Calculated properties

crystal & space group & system & method & remark & result \\
\hline
ordered W$_{0.5}$Mo$_{0.5}$Te$_2$ & - & 2D sheet, biaxial strain ε$_∥$ = +0.8% & DFT-r2SCAN & doubtful: the k-points may have missed a band edge, or a crossing of bands & valence band maximum below the vacuum level 5.00 eV \\
Zr2PtNiSi4 & Pm & +1% biaxial strain in the (001) plane & DFT-PBE & - & unit cell dimension a 5.360 Å; lattice constant b 4.015 Å; c lattice constant 5.730 Å; volumetric mass density 7.388 g/cm3; average distance from each atom to its closest neighbor 2.533 Å; minimum first-shell coordination distance d$_{min}$ of Ni 2.410 Å \\
ScInN2 & P-3m1 & - & PET-OMat-S (machine-learned potential) & - & cell volume per atom 12.3 Å³/atom \\
ordered Sn$_{0.75}$Ge$_{0.25}$O$_2$ & P2 & uniaxial strain ∥ [010]: +1% & DFT-PBEsol & - & strain energy E$_s$ 0.593 meV atom⁻¹; uniaxial stress (+ tensile, − compressive) 1.896 GPa \\